When silver (space group #58) (temperature: 300, phases: crystal) is calculated with r2SCAN, the volume of the crystal at 300 K, by ab initio dynamics is 17.77 Å³ per atom.